Compound; Space group; System; Functional; Remark; ΔE_f [eV]
BiSb2Te4; R-3m; neutral Sb-on-Te antisite (3-fold site), 28-atom cell, from the pure elements; MS1; doubtful: it includes the strain energy of another functional's geometry; 0.00
Pb₄Sn₃S₄Se₃; Cm; neutral point defect V_Se (site 2 of 3), 42 atoms per supercell, pure elements as reference; PBEsol; -; 2.19
V₂Ru₃Ir₃; P6̄m2; neutral point defect Ir_V (site 2 of 2), 24 atoms per supercell, pure elements as reference; r2SCAN; -; 0.48
In₆P₂AsSb₃; Pm; neutral point defect Sb_In (site 1 of 6), 24 atoms per supercell, pure elements as reference; HSE06; doubtful: it includes the strain energy of another functional's geometry; 1.82
Hf3TiSe4Te4; P3m1; neutral Te vacancy (site 1 of 4), 36-atom cell, from the pure elements; rVV10; -; 1.61
CuIn₄AlO₈; F4̄3m; neutral point defect V_O (next to 1 Cu and 3 In), 28 atoms per supercell, pure elements as reference; r2SCAN; -; 3.72
LaHg₂Tl; Fm3̄m; neutral point defect La_Hg, 32 atoms per supercell, pure elements as reference; PET-OMat-S (machine-learned potential); -; 0.96
Ti₃V₂CN₄; I4mm; neutral point defect v_Ti (site 3 of 3), 50 atoms per supercell, pure elements as reference; PET-MAD-S 1.6 (machine-learned potential); -; 3.81
CoCuAl₂; Fm3̄m; neutral point defect V_Co, 32 atoms per supercell, pure elements as reference; BEEF-vdW; doubtful: it includes the strain energy of another functional's geometry; 0.91
LaScTl₂Se₄; P2/m; neutral point defect V_Sc, 32 atoms per supercell, pure elements as reference; PBEsol; doubtful: the cell, or its vacuum, may be too small for this result; 6.15
Pd2Se3; R-3c; neutral Pd-on-Se antisite, 30-atom cell, Se-rich; r2SCAN; doubtful: it includes the strain energy of another functional's geometry; 1.81
Cd₆SSe₃Te₂; Cm; neutral point defect Fᵢ, 24 atoms per supercell, pure elements as reference; r²SCAN+D4; doubtful: it includes the strain energy of another functional's geometry; -1.97
Mg₂SnSiN₄; P2₁; neutral point defect V_Mg (site 2 of 2), 32 atoms per supercell, pure elements as reference; AM05; doubtful: it includes the strain energy of another functional's geometry; 6.64
CaCuF₆; R3̄; neutral point defect V_Ca, 32 atoms per supercell, pure elements as reference; PET-OMat-S (machine-learned potential); -; 12.68
Zr2AuC; P21/m; neutral Au vacancy, 32-atom cell, from the pure elements; vdW-DF3-opt1; doubtful: it includes the strain energy of another functional's geometry; 2.22
In₆Ga; C2/m; neutral point defect V_Ga, In-rich case, periodic cell with 28 atoms; HSE06; doubtful: it includes the strain energy of another functional's geometry; 0.36
InGa₆P₃As₄; R3m; neutral point defect As_P (site 2 of 3), 42 atoms per supercell, pure elements as reference; MACE-MPA-0 (machine-learned potential); -; 0.17
Mg2Pt9Ni; P4/mmm; neutral Pt vacancy (site 4 of 4), 48-atom cell, from the pure elements; r2SCAN; doubtful; 1.27
In₄As₃Sb; P1; neutral point defect V_In (site 5 of 5), 32 atoms per supercell, pure elements as reference; MACE-MPA-0 (machine-learned potential); -; 1.96
MnRh₄CuGa₂; P4/mmm; neutral point defect Cu_Mn, 32 atoms per supercell, pure elements as reference; PBEsol; not the ground state; 0.43
Ti₂TaMoS₈; Imm2; neutral point defect V_S (site 1 of 4), 24 atoms per supercell, pure elements as reference; r²SCAN+D3(BJ); -; 3.41
ZrTaSn2Se8; P2/m; neutral Se vacancy (next to 2 Sn and 1 Ta), 36-atom cell, from the pure elements; r²SCAN+D3(BJ)+SOC; doubtful: it includes the strain energy of another functional's geometry; 1.37
Rh2NiGa3; P4/mmm; neutral Ni vacancy, 24-atom cell, from the pure elements; HSE06; doubtful: it includes the strain energy of another functional's geometry; 0.52
YNi₃AlB; P6/mmm; neutral point defect V_Y (next to 6 Al, 12 Ni and 2 Y), 36 atoms per supercell, pure elements as reference; PBEsol; -; 1.56